Calculated properties

an O vacancy near the interface of orthorhombic Hf0.5Zr0.5O2(100) on amorphous SiO2, 5.9 Å into the orthorhombic Hf0.5Zr0.5O2 from interface 1, at a site bonded to 1 Hf + 2 Zr by HSE06 (remark: one site in one model; this method missed its lab check) → vertical level above valence band of orthorhombic Hf0.5Zr0.5O2 (charge 0 to -1) 5.76 eV, structural relaxation energy after vertical charging, q = 0 to q = -1 0.70 eV, vertical level above valence band of orthorhombic Hf0.5Zr0.5O2 (charge -1 to 0) 4.21 eV, structural relaxation energy after vertical charging, q = -1 to q = 0 0.85 eV, ΔQ between the relaxed geometries of charge states 0 and -1 2.5 amu^½ Å